- Ba$_2$SrTi$_3$O$_9$ [Cmmm, orthorhombic]: DFT-PBEsol volume 12.3 Å³ per atom
- FeGeSiO$_6$ [P2, monoclinic]: MACE-MPA-0 (machine-learned potential) volume 17.2 Å³ per atom